Simulation summary

La2Ru2In3 in P-1
functional: DFT-r2SCAN
reflectance (450 nm): 50 %
reflectance (550 nm): 53 %
reflectance (633 nm): 52 %
reflectance (650 nm): 53 %

cubic Mg<sub>3</sub>Co<sub>4</sub>Si<sub>4</sub> in I-43m
functional: DFT-r2SCAN
reflectance (450 nm): 44 %
reflectance (550 nm): 45 %
reflectance (633 nm): 36 %
reflectance (650 nm): 35 %

orthorhombic Mo<sub>3</sub>Ir<sub>5</sub> in Amm2
functional: DFT-r2SCAN
reflectance (450 nm): 63 %
reflectance (550 nm): 61 %
reflectance (633 nm): 62 %
reflectance (650 nm): 62 %

orthorhombic La<sub>3</sub>GeC in Pmc2<sub>1</sub>
functional: DFT-r2SCAN
reflectance (450 nm): 45 %
reflectance (550 nm): 44 %
reflectance (633 nm): 45 %
reflectance (650 nm): 46 %